Calculated properties

Formula & Case & Method & Lowest zone-center optical phonon frequency (negative if imaginary) [cm⁻¹] \\
\hline
B2 NiAl & +0.8% biaxial strain parallel to (111) & DFT (PBEsol) & 290.4 \\